{"formula": "low-density amorphous InGaZnO4 (5.24 g/cm³)", "case": "O atom (bonded to 2 Ga and 1 Zn; 3.12 Å from the defect) at an O vacancy holding two H (charge +2; as one H on metal and a hydroxyl; the missing O was bonded to 2 In and 1 Ga; nearest metals Ga at 1.8 Å, In at 2.3 Å, In at 2.4 Å, Ga at 3.2 Å and In at 3.4 Å)", "xc": "HSE06 on r²SCAN geometries", "remark": "such values missed their lab check; a learned potential made the glass", "quadrupole coupling C_Q of ¹⁷O [MHz]": -4.90}
{"formula": "amorphous indium gallium zinc oxide with an atomic ratio of In:Ga:Zn = 1:3:2", "case": "O atom (bonded to 1 In and 2 Ga; 3.79 Å from the defect) at an O vacancy holding one H (charge -1; as H on metal; the missing O was bonded to 3 Ga; nearest metals Ga at 1.6 Å, Ga at 1.8 Å, Ga at 2.1 Å, Ga at 3.4 Å and Ga at 3.6 Å)", "xc": "HSE06 on r²SCAN geometries", "remark": "such values missed their lab check; a learned potential made the glass; metals trap two of the electrons, and in HSE06 such forms are almost never as stable as charge +1", "quadrupole coupling C_Q of ¹⁷O [MHz]": -3.62}
{"formula": "amorphous indium gallium zinc oxide with an atomic ratio of In:Ga:Zn = 1:2:1", "case": "O atom (bonded to 1 In and 2 Ga; 3.25 Å from the defect) at an O vacancy holding one H (charge -1; as H on metal; the missing O was bonded to 1 In and 2 Ga; nearest metals In at 1.6 Å, Ga at 1.7 Å, Ga at 2.0 Å, Zn at 3.4 Å and In at 3.8 Å)", "xc": "HSE06 on r²SCAN geometries", "remark": "such values missed their lab check; a learned potential made the glass; metals trap two of the electrons, and in HSE06 such forms are almost never as stable as charge +1", "quadrupole coupling C_Q of ¹⁷O [MHz]": 4.85}
{"formula": "amorphous Ga2O3", "case": "O atom (bonded to 3 Ga; 3.84 Å from the defect) at an O vacancy (charge 0; the missing O was bonded to 3 Ga; nearest metals Ga at 1.5 Å, Ga at 1.6 Å, Ga at 2.5 Å, Ga at 3.3 Å and Ga at 3.3 Å)", "xc": "LAK on r²SCAN geometries", "remark": "such values missed their lab check; a learned potential made the glass", "quadrupole coupling C_Q of ¹⁷O [MHz]": 5.72}